Calculated properties

Compound  System  Method  Remark  Result
an adlayer of atomic H on Al/Ni-terminated NiAl(110)  0.94 nm² cell  rev-vdW-DF2  -  Φ at 14.9 adsorbates per nm² 4.64 eV; average Bader charge per adsorbate at a coverage of 14.9 nm⁻² -0.51 e; Φ at 17.0 adsorbates per nm² 4.65 eV; average Bader charge per adsorbate at a coverage of 17.0 nm⁻² -0.52 e
amorphous Ga-Zn oxide (Ga:Zn = 1:1)  O atom (bonded to 1 Ga and 3 Zn; to 1 Ga and 2 Zn without the defect; 3.40 Å from the defect) at interstitial H (charge -1; as a hydroxyl; nearest metals Zn at 2.5 Å, Ga at 2.6 Å, Zn at 2.6 Å, Zn at 2.6 Å and Zn at 2.6 Å)  HSE06 on r2SCAN geometries  such values missed their lab check; a learned potential made the glass; it may ionize in a larger cell; metals trap two of the electrons, and in HSE06 such forms are almost never as stable as charge +1; includes a lasting rearrangement of the glass  C_Q (e²qQ/h) of ¹⁷O 4.48 MHz
diamond (C)  point defect Cl$_\text{i}$, defect charge -1, concentration 1e20 cm⁻³, carrier-phonon scattering not included  HSE06 (partly with r2SCAN force constants) + T-matrix and Boltzmann transport  the same calculation in r2SCAN missed its lab check on dopants that give free carriers; from a small supercell, whose images affect the defect strongly  lattice thermal conductivity κ$_{L}$ at 200 K 1350 W m⁻¹ K⁻¹; lattice thermal conductivity κ$_{L}$ at 400 K 519 W m⁻¹ K⁻¹; lattice thermal conductivity κ$_{L}$ at 600 K 422 W m⁻¹ K⁻¹
O-precovered Ru(0001) (0.25 ML, hcp sites, 2×2)  Cl atom (bonded to 2 Ru of the surface) of reacted MoO2Cl2 (split into ClMoO2 (on O and Ru) and Cl (on Ru)), at a coverage of 0.99/nm²  r2SCAN on r2SCAN+rVV10 geometries  other products may be lower  net Bader charge of the chlorine atom in the ground state -0.44 e; atoms-in-molecules (AIM) charge on Cl with the core vacancy present and its charge counted 0.01 e; ΔN$_{Bader}$ of the adsorbate (core-hole state minus ground state, overestimates charge transfer) 0.64